{"compound": "ZrI4 adsorbed on Si-terminated ZrSi2(021) (axes c < a < b)", "method": "RPBE//rev-vdW-DF2", "remark": "the same calculation in rev-vdW-DF2 missed its lab check on binding energies; some starts fell apart, so it may be short-lived", "harmonic free energy of adsorption at 10 Pa (200 °C) [eV]": 0.78, "harmonic free energy of adsorption at 10 Pa (300 °C) [eV]": 1.06, "harmonic free energy of adsorption at 10 Pa (400 °C) [eV]": 1.33}
{"compound": "NH3* + O* → NH2* + OH* on Ru(10-15) predosed to 8.9 O per nm²", "system": "periodic surface cell of 1.35 square nanometres", "method": "optB88-vdW//rev-vdW-DF2", "remark": "not checked against measurements; the layer rearranges into a higher form than its reference, and a lower one may exist; the search may have missed a lower arrangement of the layer", "reaction energy (each species adsorbed separately) [eV]": -0.13}